Calculated properties

C4CrHfSi2 in P3m1, same cell size and shape as HfMoSi2C4
functional: DFT (LDA)
density of states within about 0.2 eV of the Fermi energy: 0.238 states/eV per atom
degree of spin polarisation around E_F: 1.38 %
largest local spin magnetic moment μ_spin: 1.780 μB

GaKSn in P63/mmc
functional: DFT-HSE06
theoretical band gap: 0.51 eV

Cs2I4Se in I4/mmm, same cell size and shape as Cs2TeI4
functional: DFT-r2SCAN
remark: without LO-TO splitting
ω_max(Γ): 136 cm-1

BiCsS2 in R-3m
functional: DFT-r2SCAN
remark: without LO-TO splitting
ω_max(Γ): 252 cm-1

CaPdPtGe2 in I-4m2
functional: DFT-r2SCAN
density of states within about 0.2 eV of the Fermi energy: 0.499 states/eV per atom
isotropically averaged Drude plasma energy: 5.321 eV
unscreened plasma energy in the basal plane: 5.264 eV
c-axis unscreened plasma energy: 5.431 eV
directionally averaged resistivity–mean free path product: 11.57 10⁻¹⁶ Ω m²
ρλ perpendicular to the c-axis: 10.96 10⁻¹⁶ Ω m²

Mg4ZnCd3Ga4 in P-43m
functional: HSEsol
density of states within about 0.4 eV of the Fermi energy: 0.308 states/eV per atom

BiSe6Y3 in Pm
functional: DFT (LDA)
formation enthalpy: -1.49 eV per atom

Cd2Zn4S3Se3 in P3m1, -0.5% biaxial strain in the (10-10) plane
functional: mBJ
theoretical smallest valence-to-conduction band gap at the same k-point: 2.116 eV

AgB2CuS2Se2 in C2, biaxially strained by -1.6% in the (010) plane
functional: DFT (LDA)
total energy per atom referenced to zero strain: 3.493 meV/atom
⟨σ_∥⟩ (tension positive): -2.264 GPa

SiC3 in P31m
functional: DFT-r2SCAN
V/N: 8.0 A^3/atom

cubic BN, -1% strain applied along the [001] axis
functional: r2SCAN+D3(BJ)
static relative permittivity: 6.9
measured: unstrained BN (zincblende, F-43m): static permittivity 7.1

Ag3Ni5 in Cmmm, same cell size and shape as Pd5Ag3
functional: WC
degree of spin polarisation around E_F: -76.59 %
largest local spin magnetic moment μ_spin: 0.662 μB